First-principles data

Formula & Space group & System & Functional & Remark & Surface energy σ [J m⁻²] \\
\hline
CaRuGa2 & R-3m & (11-20) surface, 8.4 Å film & hybrid DFT (HSE06) & doubtful: it includes the strain energy of another functional's geometry & 1.26 \\